HSE06 predicts that Rb2NaInBr4 in P2/m, monoclinic has an average distance from the Rb site to its 6 nearest neighbors of 3.451 Å.